GaN, Sc_Ga-B_Ga, charge +1, spin 1/2, about Cs symmetry, nucleus: Ga with 4 N at 1.92 to 2.03 Å, 5.22 Å from the atom with the most spin, mean of 2 alike | PBEsol on HSE06 geometries (remark: the isotropic part lacks core polarization) | isotropic hf interaction constant a of ⁶⁹Ga -11.7 MHz | axial hyperfine coupling constant b of ⁶⁹Ga (with A∥ = a + 2b) 0.98 MHz